Calculated properties

Formula & Symmetry & Case & Functional & Remark & Result \\
\hline
TaNbC2 & P4/mmm & - & DFT (PBE) & doubtful & density of states within about 0.4 eV of the Fermi level 0.344 states/eV per atom \\
beta-tin silicon(001) surface & - & 7.9 Å thick film & DFT (PBEsol) & - & density of states within about 0.4 eV of the Fermi level 0.403 states/eV per atom \\
ordered Sn$_{0.5}$Ge$_{0.25}$Si$_{0.25}$ & P3m1, trigonal & Ga dopant on a Si site (next to 1 Si and 3 Sn), 25% Ga doping & DFT (r2SCAN) & - & density of states within about 0.4 eV of the Fermi level 0.152 states/eV per atom \\
delta′-niobium nitride & - & Ti dopant on a Nb site, 5.56% Ti doping & DFT (PBE) & - & density of states within about 0.4 eV of the Fermi level 0.245 states/eV per atom \\
PbSi$_4$CGe$_4$ & Imm2, orthorhombic & Sb dopant on a Ge site (site 1 of 4), 12.5% Sb doping & DFT (PBE) & - & density of states within about 0.4 eV of the Fermi level 0.196 states/eV per atom \\
cubic Laves phase HfFe$_2$ & - & - & DFT (PBE) & - & density of states within about 0.4 eV of the Fermi level 0.807 states/eV per atom; spin polarisation near the Fermi level -9.17 %; largest spin moment on one atom 1.877 μB \\
cobalt ditelluride & Pnnm, orthorhombic & Zn dopant on a Co site, 1-in-8 replacement & DFT (PBEsol) & - & density of states within about 0.4 eV of the Fermi level 0.670 states/eV per atom \\
titanium cobalt nickel silicide (Ti$_3$CoNi$_4$Si$_4$) & Pm, monoclinic & neutral Ni vacancy (site 2 of 4), 24-atom supercell & DFT (r2SCAN) & - & density of states within about 0.4 eV of the Fermi level 0.748 states/eV per atom \\
CuAl$_5$ intermetallic & Cmmm, orthorhombic & Au dopant on a Cu site, 1-in-6 replacement & DFT (PBE) & - & density of states within about 0.4 eV of the Fermi level 0.351 states/eV per atom \\
TaMoCo3Ni3 & Amm2 & - & DFT (PBEsol) & - & density of states within about 0.4 eV of the Fermi level 0.791 states/eV per atom \\
C15 CaAl$_2$ & - & neutral C in an interstitial position, 24-atom supercell & PBEsol+D3(BJ) & - & density of states within about 0.4 eV of the Fermi level 0.433 states/eV per atom \\
tantalum zinc boride (TaZnB$_4$) & Pmmm, orthorhombic & - & RPBE & - & density of states within about 0.4 eV of the Fermi level 0.175 states/eV per atom \\